Simulation summary

## rhombohedral Ga$_2$NAs in R3m
r2SCAN results
mean density of states in a window of roughly ±0.2 eV centred on E$_F$: 0.117 states/eV per atom
modulus of rigidity (Hill average): 50.19 GPa
Young's modulus (Voigt–Reuss–Hill average): 129.2 GPa
elastic tensor component C$_{11}$: 163.5 GPa
elastic tensor component C$_{12}$: 69.25 GPa
elastic tensor component C$_{13}$: 55.61 GPa

## tetragonal ordered Zr$_{0.5}$Ti$_{0.5}$PdCuIn in P-4m2
LDA results
mean density of states in a window of roughly ±0.2 eV centred on E$_F$: 0.446 states/eV per atom

## tetragonal ordered Mg$_{1.5}$Zn$_{0.5}$In in P4/mmm
HSE06 results
mean density of states in a window of roughly ±0.2 eV centred on E$_F$: 0.348 states/eV per atom

## famatinite-type Cu$_3$AsSe$_4$, +1.6% uniaxial strain along [001], other dimensions held
r2SCAN results
mean density of states in a window of roughly ±0.2 eV centred on E$_F$: 0.282 states/eV per atom

## trigonal ordered Mg$_{1.5}$Zn$_{0.5}$PtSi in P3m1
rVV10 results
mean density of states in a window of roughly ±0.2 eV centred on E$_F$: 0.295 states/eV per atom

## Ba2Zn2GeSn in P-6m2
LDA results
mean density of states in a window of roughly ±0.2 eV centred on E$_F$: 0.295 states/eV per atom

## trigonal ordered Hf$_{1.5}$Ti$_{0.5}$BiP in P3m1
r2SCAN results
mean density of states in a window of roughly ±0.2 eV centred on E$_F$: 0.275 states/eV per atom

## trigonal Sn$_3$S$_3$Se$_2$Te in P3m1
TASK results
mean density of states in a window of roughly ±0.2 eV centred on E$_F$: 0.323 states/eV per atom

## trigonal BaSi$_2$ in P-3m1, -2.25% biaxial strain in the (11-20) plane, other dimensions held
HSE06 results
mean density of states in a window of roughly ±0.2 eV centred on E$_F$: 0.251 states/eV per atom
average electron speed at the Fermi level: 6.230 10⁵ m/s

## rhombohedral TaW$_2$B$_6$ in R-3m, -1.5% uniaxial strain along [11-20]
PBEsol results
mean density of states in a window of roughly ±0.2 eV centred on E$_F$: 0.304 states/eV per atom
E(ε) − E(0): 3.146 meV/atom
uniaxial tensile stress (negative in compression): -7.846 GPa

## tetragonal VCrW in I4mm
SCAN+rVV10 results
mean density of states in a window of roughly ±0.2 eV centred on E$_F$: 0.435 states/eV per atom
average electron speed at the Fermi level: 6.441 10⁵ m/s

## orthorhombic Ti$_7$Cr in Cmmm
MS1 results
mean density of states in a window of roughly ±0.2 eV centred on E$_F$: 1.301 states/eV per atom

## rhombohedral MgLu$_2$RhO$_6$ in R-3
PBEsol results
mean density of states in a window of roughly ±0.2 eV centred on E$_F$: 0.563 states/eV per atom
near-E$_F$ spin polarization: -42.33 %
modulus of rigidity (Hill average): 58.48 GPa
Young's modulus (Voigt–Reuss–Hill average): 150.9 GPa
elastic tensor component C$_{11}$: 265.0 GPa
elastic tensor component C$_{12}$: 123.2 GPa

## GeSn9 in R3m, +1.5% biaxial strain in the (0001) plane
HSE06 results
mean density of states in a window of roughly ±0.2 eV centred on E$_F$: 0.043 states/eV per atom
E(ε) − E(0): 4.721 meV/atom
mean biaxial stress (tension positive): 1.451 GPa

## tetragonal TaNi in P4/nmm
LDA results
mean density of states in a window of roughly ±0.2 eV centred on E$_F$: 0.545 states/eV per atom
average electron speed at the Fermi level: 4.372 10⁵ m/s

## Co3PtGeSi3 in R3
HSE06 results
mean density of states in a window of roughly ±0.2 eV centred on E$_F$: 0.330 states/eV per atom

## tetragonal Rh$_3$Cu in P4/mmm
PBEsol results
mean density of states in a window of roughly ±0.2 eV centred on E$_F$: 1.023 states/eV per atom
average electron speed at the Fermi level: 3.849 10⁵ m/s
modulus of rigidity (Hill average): 128.9 GPa
Young's modulus (Voigt–Reuss–Hill average): 330.6 GPa
elastic tensor component C$_{11}$: 451.5 GPa
elastic tensor component C$_{12}$: 130.4 GPa

## tetragonal ZnTl$_2$SnSb$_4$ in I-42m
LDA results
mean density of states in a window of roughly ±0.2 eV centred on E$_F$: 0.086 states/eV per atom

## tetragonal BaNbNiAs$_2$ in I-4m2
PBEsol results
mean density of states in a window of roughly ±0.2 eV centred on E$_F$: 0.797 states/eV per atom
modulus of rigidity (Hill average): 32.54 GPa
Young's modulus (Voigt–Reuss–Hill average): 85.24 GPa
elastic tensor component C$_{11}$: 117.2 GPa
elastic tensor component C$_{12}$: 64.76 GPa
elastic tensor component C$_{13}$: 54.26 GPa

## tetragonal Ba$_2$AgCuS$_4$ in P4/mmm
r2SCAN results
mean density of states in a window of roughly ±0.2 eV centred on E$_F$: 0.336 states/eV per atom

## orthorhombic MgNiTh$_2$N$_4$ in Pmm2, +1.5% shear strain between [001] and [100]
mTASK results
mean density of states in a window of roughly ±0.2 eV centred on E$_F$: 0.155 states/eV per atom

## tetragonal ordered Hf$_{0.5}$Ti$_{0.5}$C in P4/mmm
PBEsol results
mean density of states in a window of roughly ±0.2 eV centred on E$_F$: 0.150 states/eV per atom
modulus of rigidity (Hill average): 186.5 GPa
Young's modulus (Voigt–Reuss–Hill average): 449.7 GPa
elastic tensor component C$_{11}$: 497.9 GPa
elastic tensor component C$_{12}$: 156.9 GPa
elastic tensor component C$_{13}$: 107.6 GPa

## monoclinic Cu$_2$NiSiS$_3$Te in Cm
r2SCAN+rVV10 results
mean density of states in a window of roughly ±0.2 eV centred on E$_F$: 0.316 states/eV per atom
near-E$_F$ spin polarization: -72.35 %
highest spin magnetic moment among all atomic sites: 1.187 μ_B

## orthorhombic Co$_4$AlIn$_2$Ge in Pmmm, +4.5% biaxial strain in the (001) plane, other dimensions held
GAM results
mean density of states in a window of roughly ±0.2 eV centred on E$_F$: 1.013 states/eV per atom
near-E$_F$ spin polarization: -53.92 %
highest spin magnetic moment among all atomic sites: 0.974 μ_B
E(ε) − E(0): 49.85 meV/atom
mean biaxial stress (tension positive): 11.45 GPa